| Formula | Symmetry | Theory | Excess of the least direct gap over the band gap by DD-r2SCANH [eV] |
|---|---|---|---|
| BaSrGaTaO6 | F-43m, No. 216 | DD-r2SCANH with spin-orbit coupling | 0.00 |
| Ba4PtO6 | R-3c | DD-r2SCANH with spin-orbit coupling | 0.15 |